Computed values

Compound; Method; Work function [eV]
(331) fluorite-type Ga₂Pt surface; r2SCAN meta-GGA; 4.58